First-principles data

Task: estimate the r2SCAN+rVV10 result for 3R-Nb<sub>2</sub>CS<sub>2</sub>.
Answer: elastic constant C<sub>11</sub> 285 GPa, elastic constant C<sub>12</sub> 61.5 GPa, elastic constant C<sub>13</sub> 24.3 GPa, elastic constant C<sub>33</sub> 62.9 GPa, elastic constant C<sub>44</sub> 18.2 GPa and elastic constant C<sub>14</sub> -6.4 GPa

Task: estimate the r2SCAN+U result for Ce6WO12 (R-3).
Answer: intraband plasma frequency 0.17 eV, √⟨v_F²⟩ 0.11 ×10⁵ m/s, product of resistivity and mean free path 202 ×10⁻¹⁶ Ω m², smallest intraband plasma frequency 0.14 eV, largest intraband plasma frequency 0.19 eV and ρ × λ (best axis) 174 ×10⁻¹⁶ Ω m²

Q: What does r2SCAN+U give for VO(H2PO4)2 (P4/ncc)?
A: The effective mass of electrons is 4.20 mₑ.

Q: What does r2SCAN+rVV10 give for Bi<sub>2</sub>Sc<sub>2</sub>BaO (P4/mmm)?
A: The volume is 25.8 Å³ per atom.

Q: What does r²SCAN give for Co<sub>3</sub>TiSc<sub>2</sub> (Cmmm)?
A: The bare intraband plasma frequency ħω_p is 4.64 eV, the lowest principal unscreened plasma frequency is 4.16 eV, the lowest plasmon energy ħω_pl is 14.40 eV, the α<sub>s</sub> (opaque sample) is 49 %, the visible transmittance T<sub>vis</sub> at a film thickness of 10 nm is 19 % and the hyperbolic bandwidth is 0.00 eV.

Q: What does HSE give for Ba2TmAg5S6 (C2/m) (remark: 4f levels left out)?
A: The calculated band gap E<sub>g</sub> is 2.28 eV.

Task: estimate the r2SCAN+U result for PuBa<sub>2</sub>NaO<sub>6</sub> (Fm-3m).
Answer: magnetic moment 0.00 μ_B/atom

Task: estimate the r²SCAN result for Na<sub>3</sub>As (P6<sub>3</sub>cm).
Answer: arsenic 4s occupation number per atom 1.8, mean energy of the filled arsenic 4s states measured from the valence band edge -9.01 eV, arsenic 4p occupation number per atom 4.8 and mean energy of the filled arsenic 4p states measured from the valence band edge -0.85 eV

Q: What does r2SCAN+rVV10 give for InMgCs<sub>2</sub>Sb<sub>2</sub> (Ibam)?
A: The intraband plasma frequency is 2.18 eV, the √⟨v_F²⟩ is 7.21 ×10⁵ m/s, the product of resistivity and mean free path is 75.0 ×10⁻¹⁶ Ω m², the smallest intraband plasma frequency is 0.09 eV, the largest intraband plasma frequency is 2.96 eV and the ρ × λ (best axis) is 40.8 ×10⁻¹⁶ Ω m².

Task: estimate the r2SCAN + SOC result for MnCo<sub>2</sub>O<sub>6</sub> (P-1).
Answer: orbital magnetic moment of cobalt with spins along [021] 0.010 μ_B, orbital magnetic moment of manganese with spins along [021] -0.016 μ_B, orbital contribution to the Co magnetic moment with spins oriented along [1 0 −0.09] 0.055 μ_B and orbital contribution to the Mn magnetic moment with spins oriented along [1 0 −0.09] -0.014 μ_B

Task: estimate the r²SCAN result for YO (R-3m).
Answer: E<sub>f</sub> -3.14 eV atom⁻¹

Q: What does r²SCAN give for Ac<sub>2</sub>BaK<sub>3</sub>O<sub>6</sub> (C2/m)?
A: The intraband plasma frequency is 0.75 eV, the √⟨v_F²⟩ is 0.84 ×10⁵ m/s, the product of resistivity and mean free path is 82.7 ×10⁻¹⁶ Ω m², the smallest intraband plasma frequency is 0.39 eV, the largest intraband plasma frequency is 1.16 eV and the ρ × λ (best axis) is 37.8 ×10⁻¹⁶ Ω m².